Simulation summary

r²SCAN+SOC run on Pd-Au-Cu compound Pd5Au2Cu (I4/mmm, #139), neutral Cu vacancy defect (Vac_Cu), 32-atom cell finished: DOS near EF (about ±0.4 eV) = 1.025 states/eV per atom
DFT-HSE06 run on Ta3Mo (I4/mmm), neutral Ta vacancy (site 3 of 3), 32-atom cell finished: DOS near EF (about ±0.4 eV) = 0.866 states/eV per atom
DFT (LDA) run on scandium nickel phosphide Sc3Ni4P4 (C2/m, #12) finished: DOS near EF (about ±0.4 eV) = 0.385 states/eV per atom
DFT-HSE06 run on C15 TiCr2, substitutional Sb impurity at the Ti site (Sb_Ti), 12.5% Sb finished: DOS near EF (about ±0.4 eV) = 0.386 states/eV per atom
DFT-HSE06 run on lanthanum titanium oxide La3Ti4O12 (Amm2, #38), neutral La vacancy defect (Vac_La) (site 3 of 3), 38-atom cell finished: DOS near EF (about ±0.4 eV) = 0.356 states/eV per atom
OFR2 run on Y4SiSe3 (I4/mmm, #139), neutral Si antisite on the Se site (Si_Se) (site 2 of 2), 32-atom cell finished: DOS near EF (about ±0.4 eV) = 0.300 states/eV per atom
MS-B86bl run on calcium zinc aluminum silicide CaZn2AlSi (I-4m2, #119), neutral Zn antisite on the Al site (Zn_Al), 25-atom cell finished: DOS near EF (about ±0.4 eV) = 0.228 states/eV per atom
DFT-PBEsol run on Pt-Pd-Cu compound PtPd6Cu (P4/mmm, #123), substitutional Zn impurity at the Cu site (Zn_Cu), 1 in 4 finished: DOS near EF (about ±0.4 eV) = 1.396 states/eV per atom
DFT-r2SCAN run on IrCo7Si8 (R3), Mn substituting for Co (site 3 of 3), 1 in 14 finished: DOS near EF (about ±0.4 eV) = 0.472 states/eV per atom
r²SCAN+SOC run on Mo-Co-Al compound Mo3Co3Al2 (R32, #155), substitutional Sn impurity at the Al site (Sn_Al), 1 in 8 finished: DOS near EF (about ±0.4 eV) = 0.871 states/eV per atom
DFT-r2SCAN run on CrRh8 (I4/mmm) finished: DOS near EF (about ±0.4 eV) = 1.028 states/eV per atom
DFT-PBEsol run on Ni2Se3 (R-3c) finished: DOS near EF (about ±0.4 eV) = 0.593 states/eV per atom, modulus of rigidity (Hill average) = 33.33 GPa, isotropic Young's modulus in the Voigt–Reuss–Hill (VRH) scheme = 91.00 GPa, elastic tensor component C11 = 179.6 GPa, elastic tensor component C12 = 86.73 GPa, elastic tensor component C13 = 99.27 GPa